Task: estimate the r2SCAN+rVV10 result for a surface N atom (bonded to 2 Si, and to W of the adsorbate; level with the adsorbate-free surface's top heavy atom; one of 2 alike) beside reacted WF6 (split into F4W (on N) and 2 × F (on Si)) on bare β-Si3N4(10-10) (coverage 0.76 per nm²) (remark: other products may be lower).
Answer: minimum N–Si bond length 1.71 Å, maximum N–Si bond length 1.72 Å and substrate–adsorbate bond distance d(N–W) 2.01 Å

Task: estimate the r2SCAN result for a Zn atom (bonded to 4 O; 2.86 Å from the defect) at an O vacancy holding one H (charge +1; as H on metal; the missing O was bonded to 2 In and 2 Zn; nearest metals In at 1.8 Å, In at 2.1 Å, Zn at 2.4 Å, Zn at 2.7 Å and Zn at 2.9 Å) in a-In–Ga–Zn–O with cation ratio In:Ga:Zn = 5:1:6 (remark: such values missed their lab check; a learned potential made the glass; includes a lasting rearrangement of the glass; the sign means little, as η is near 1).
Answer: C_Q(⁶⁷Zn) -19.5 MHz and EFG asymmetry parameter η 0.94